* AuCu3-type YSn3 [Pm-3m]: GGA-PBEsol room-temperature resistivity 21 μΩ·cm